Calculated properties

La₃Ru₂In₃ [C2/m] | r²SCAN | abs. cross section per particle volume (small sphere in water, 400–700 nm): 16 μm²/μm³ | abs. cross section per particle volume (small sphere in water, 700–1350 nm): 5.7 μm²/μm³
YMg₂Sn₃ [Cmmm] | r²SCAN | spectral extent of optical hyperbolicity: 0.00 eV | mean imaginary dielectric constant ε₂ due to interband transitions at wavelengths of 800 to 2500 nm: 45
Ra₂HOAt [C2/m] | r2SCAN+rVV10 | energy separation ΔE to the next valence band: 0.17 eV
Rh₆Sn₅B₂ [P6̄2m] | r²SCAN | electronic density of states at the Fermi level N(E_F): 0.25 per eV per atom
Ba4RhIr2O10 [Cmc21] | r²SCAN | net spin moment: 0.06 μB/atom
MgSiTeO₆ [P3̄1c] | r²SCAN | mean atoms-in-molecules (AIM) charge on Mg: 1.79 e | mean atoms-in-molecules (AIM) charge on Si: 3.32 e | mean atoms-in-molecules (AIM) charge on Te: 3.47 e | mean atoms-in-molecules (AIM) charge on O: -1.43 e
K₂TlUCl₈ [P2/m] | HSE | calculated energy gap: 1.26 eV
LiPbSb [P4/nmm] | r2SCAN+rVV10 shifted to the HSE06 gap | n_o(589 nm): 2.73 | refractive index for 589 nm light polarised parallel to the c-axis: 7.27